Computed values

* PtAuS2 (P2/m): MACE-MPA-0 (machine-learned potential) (remark: without LO-TO splitting) top optical phonon 363 cm⁻¹
* CeNiMg$_{3}$Al (Cmcm): optB88-vdW+SOC density of states within about 0.4 eV of the Fermi level 1.695 states/eV per atom, largest spin moment on one atom 0.608 μB, largest orbital moment on one atom, in size 0.574 μB
* Ga$_{3}$AlN$_{2}$As$_{2}$ (P3m1): r2SCAN+SOC calculated band gap 0.00 eV
* MgMnCu4Cd2 (P4/mmm): vdW-DF2 density of states within about 0.4 eV of the Fermi level 0.422 states/eV per atom, largest spin moment on one atom 3.723 μB
* Ru$_{3}$Co$_{2}$NiAl$_{2}$ (P4/mmm): DFT-PBEsol density of states within about 0.2 eV of the Fermi level 0.889 states/eV per atom, spin polarisation near the Fermi level -8.95 %, largest spin moment on one atom 0.979 μB
* LiVRuSi (F-43m): SG4 (remark: without LO-TO splitting) top optical phonon 510 cm⁻¹
* ZrOs2Sn (Fm-3m): DFT-PBEsol (remark: doubtful) mean electron mass 0.53 electron masses
* InAl$_{5}$SbAs$_{5}$ (P3m1), at p = 2 GPa: PET-OMAD-S (machine-learned potential) volume 24.0 Å³ per atom